According to RPBE//rev-vdW-DF2, the reaction MoOBr* → MoO* + Br* on Mo(110) has an activation barrier from the adsorbed reactant of 0.36 eV.
At the r2SCAN level, an O atom (bonded to 3 In; 3.91 Å from the defect) at interstitial H (charge -1; as a hydroxyl; nearest metals In at 2.6 Å, In at 2.6 Å, In at 2.8 Å, In at 2.9 Å and In at 3.0 Å) in amorphous form of In2O3 (remark: not checked against measurements; a learned potential made the glass; it may ionize in a larger cell; metals trap two of the electrons, and in HSE06 such forms are almost never as stable as charge +1; includes a lasting rearrangement of the glass; without the cell's charged background, about 0.2 eV higher per unit of positive charge; with the core hole its sign may differ) shows an initial-state O 1s binding-energy shift (relative to its element's mean in the defect-free film) of 0.22 eV and an initial-state O 1s binding-energy shift (relative to the same atom without the defect) of 0.09 eV.
At the transition-state theory on optB88-vdW//r²SCAN+rVV10 level, the reaction O-H* + Ru(tmm)(CO)3 → O-Ru(CO)3(tmm·H)* (Ru(tmm)(CO)3 = tricarbonyl(trimethylenemethane)ruthenium) at a full inhibitor layer of (dimethylamino)dimethyl(octyl)silane (bound by SiMe2(nOct)(NMe2) + H* → SiC10H23* + C2H7N; 0.7 per nm²) on methylated a-SiO2 (SiOCH model) with 2.8 Si-CH3 and 1.4 OH per nm² (1.45 nm² supercell, gas pressure 10 Pa) (remark: not checked against measurements; one patch of a glass that a learned potential made; the slab may have a lower form; with estimated vibrations) shows a log10 of the rate constant of the reaction from the adsorbed state in s⁻¹ (250 °C) of -11.9.
According to transition-state theory on r²SCAN+rVV10, one H2O molecule in borophosphosilicate glass (Si28B6P4O75, B:P:Si = 3:2:14) (bottleneck in one cell, ring of 6 Si + 3 B + 1 P + 10 O, center 1.98 Å from the closest atom of the pristine glass, closest contact d(H–O) = 1.77 Å) (remark: not checked against measurements; the glass is a bond-switching model; may hold only below about 10^2 Pa; uncertain by an order of magnitude or more; a real film may be far more permeable) has a log10 of the permeability in mol/(m s Pa) (that cell's, dilute gas, 25 °C) of -17.8.
According to PW6B95-D3(BJ)//ωB97X-D3(BJ), the gas-phase oxidative addition Ir(C2H4)Cp + CH3CH2I → Ir(C2H4)(C2H5)CpI (remark: the same calculation in ωB97M-V missed its lab check on activation energies; backside and radical paths weren't searched) has an activation enthalpy at 298 K (from separated reactants, singlet path) of 4.3 kJ/mol.
At the ωB97M-V//ωB97X-D3(BJ) level, the PH2 + H⁻ channel of DEA to gaseous PH3 (remark: not checked against measurements) shows a thermochemical threshold energy at 0 K of 2.74 eV.
According to ωB97M-V//r²SCAN+rVV10, CO adsorbate on non-crystalline Al2O3 with an areal density of 7.2 OH groups per nm² (intact molecule, surface coverage 0.90 nm^-2) (remark: not checked against measurements; one small patch, and a learned potential made the glass; the surface is metastable, as it has a lower form) has an adsorption energy (negative if bound) of -0.33 eV.
According to scalar-relativistic Hartree-Fock, an isolated neutral Mn–Nb atom pair (lowest state found, E(AB) − E(A) − E(B)) (remark: not checked against measurements) has an interaction energy (0.25 Å apart) of 10475.0 eV, an interaction energy (0.3 Å apart) of 6905.8 eV, an interaction energy (0.35 Å apart) of 4595.2 eV, an interaction energy (0.4 Å apart) of 3199.1 eV, an interaction energy (0.45 Å apart) of 2298.7 eV and an interaction energy (0.5 Å apart) of 1681.4 eV.
At the r²SCAN+rVV10//rev-vdW-DF2 level, BCl2/Ru(0001) (remark: the same calculation in rev-vdW-DF2 missed its lab check; some starts fell apart, so it may be short-lived) shows a formation energy (against HCl(g), BH3(g) and H2(g)) of -3.55 eV.
At the HISS level, a Si dangling bond (backed by two Si and one O) near the interface of SiO2 on Si(001) under 1.5% biaxial compression (0.8 angstroms inside the silicon from interface 2) (remark: one site in one model; the same calculation in HSE06 failed its lab check) shows a transition level above valence band of Si (+1/0) of 0.60 eV.
At the r²SCAN+rVV10 level, a 4-layer stack of H-MoTe2 in AbA BcB CbC BaB stacking (sites lettered from the bottom, anions in capitals) (remark: not checked against measurements) shows a valence band maximum relative to the vacuum above (at Γ) of -5.041 eV, a share of the valence band maximum on layer 1 from the bottom of 5 %, a share of the valence band maximum on layer 2 from the bottom of 34 %, a share of the valence band maximum on layer 3 from the bottom of 47 %, a share of the valence band maximum on layer 4 from the bottom of 14 % and a conduction band minimum relative to the vacuum above (at 0.60 of the way from Γ to K) of -4.038 eV.
According to r²SCAN+rVV10, tetrakis(dimethylamido)hafnium adsorbed on a full inhibitor layer of acetylacetone (enol) (bound by Hacac → C5H7O2* + ½ H2; 3.4 per nm²) on bare TiN(100) (1.78 nm² cell) (remark: not checked against measurements; its electronic state is in doubt) has a molecular adsorption energy (negative if bound) of -0.71 eV.
According to r2SCAN, H_i in a-In-Ga-O (In:Ga = 3:1) (simulation cell of 180 atoms, sample ID 6) (remark: a learned potential made the glass; the activation energy is too high, to judge by measurements) has a long-range migration barrier from the deepest site (charge +1) of 1.04 eV.
According to CCSD(T)//ωB97X-D3(BJ), the gas-phase dissociative electron attachment e⁻ + V(SH)3 → V(SH)2 + SH⁻ (remark: not checked against measurements; some of this molecule's thresholds have a large triples correction) has a thermochemical threshold energy at 0 K of 0.72 eV.
At the LC-ωPBE-D3(BJ)/SMD//B3LYP-D4 level, aqueous-phase Ge–H bond cleavage by H2O in a GeH(GeH3)2–H cluster representing germanium (neat H₂O, direct path not via an adduct, 6 added explicit H₂O) (remark: this method missed its lab check; ωB97M-V's barriers for Ge and SiGe are far above those from measured etch rates) shows a Gibbs energy barrier at 25 °C (largest rise from the reactants or any minimum reached first) of 190.4 kJ/mol and a log10 of the Eyring rate per bond in s⁻¹ (25 °C, in pure water) of -20.6.
According to r2SCAN, a regular Zn-O bond near the interface of amorphous SiO2 on amorphous InGaZnO4 (model 2) (0.1 Å into the amorphous SiO2 from interface 1, total charge 0, reaction: Zn-O + H2 → Zn-H + H-O) (remark: one path at one site in one model; may include a change elsewhere in the stack; not checked against measurements) has a forward barrier of 1.46 eV, a reverse barrier of 1.29 eV and a reaction energy (final less initial state) of 0.17 eV.
At the HSE06-D3(BJ)//r²SCAN+rVV10 level, the reaction O-H* + Ru(PhEt)(Et-chd) → O-Ru(Et-chd)(PhEt·H)* (Ru(PhEt)(Et-chd) = (1-ethyl-1,4-cyclohexadiene)(ethylbenzene)ruthenium) on Cu2O(100) with 5.6 bridging OH per 100 Å² (model for the native oxide on copper) (supercell area of 1.43 nm²) (remark: not checked against measurements) shows a reaction energy (from the separated reactants to the adsorbed products) of -0.03 eV.
At the LAK on r²SCAN geometries level, an In atom (bonded to 6 O at 2.06 to 2.57 Å) in amorphous indium gallium zinc oxide with an atomic ratio of In:Ga:Zn = 3:1:1 (no defects, quench #4) (remark: such values missed their lab check, which had only other elements; a learned potential made the glass) shows a quadrupole coupling C_Q of ¹¹⁵In of 279 MHz.
According to r2SCAN, Ru substituting for Al at the Σ5 (210)[001] symmetric tilt grain boundary in CsCl-type RuAl (substituting on the most compressed Al site, one antisite atom per 1.19 nm²) (remark: not checked against measurements) has a segregation energy from a substitutional site in bulk RuAl (negative if bound) of 0.68 eV.
At the r²SCAN+rVV10//rev-vdW-DF2 level, the reaction Rh(C2H4)2(Cp)* + H* → Rh(C2H4)2* + CpH* on Rh(111) (remark: the same calculation in rev-vdW-DF2 missed its lab check; only an estimate, as no saddle converged; the slab's lower magnetic state isn't used) shows an activation barrier from the separately adsorbed reactants of 1.00 eV.
At the r²SCAN+rVV10//rev-vdW-DF2 level, CH3CHCHC(CH3)O(ads) → CH3CCHC(CH3)O(ads) + H(ads) on Al3Sc(111) with mixed Al/Sc termination (remark: not checked against measurements) shows a reaction energy (each species adsorbed separately) of -0.23 eV.
At the r²SCAN ΔSCF on HSE06 geometries level, an Al atom (bonded to 3 O at 1.75 to 1.79 Å and 1 N at 1.85 Å; bonded to the added N; 3.7 Å into the amorphous Al2O3 from the interface) at an O vacancy with added N (charge -1; 2.6 Å into the amorphous Al2O3 from the interface) in a stack of amorphous InGaZnO4 capped with amorphous Al2O3 (remark: atoms' shifts narrowly missed their lab check; one small model of the interface; includes a wider rearrangement of the stack; the frozen core made Al's shifts 12% off in test molecules) shows a core-level Al 2p binding-energy shift (relative to the mean line inside the amorphous Al2O3 without the defect) of -0.77 eV.
According to RPBE//r²SCAN+rVV10, the ligand transfer O* + NbCl5 → O-NbCl4* + Cl*, which hands Cl to a top Hf atom (originally bonded to 6 O) on unmodified (-111) face of monoclinic-phase HfO2 (cell area 1.31 nm²) (remark: not checked against measurements) has an adsorption energy before reaction (negative if bound) of -1.10 eV, a reaction energy (from the separated reactants to the product) of -1.05 eV and a reaction energy (from the separated reactants to the product, at the best site found) of -1.10 eV.
At the ωB97M-V//ωB97X-D3(BJ) level, gaseous GeOBr (name: bromooxogermanium) (remark: spin-contaminated) shows a Br 4p share of the orbital emptied by vertical ionization of 38 %, a Ge 4s share of the orbital emptied by vertical ionization of 28 %, a Ge 4p share of the orbital emptied by vertical ionization of 18 %, a O 2p share of the orbital emptied by vertical ionization of 12 % and a root-mean-square radius of the orbital emptied by vertical ionization of 1.9 Å.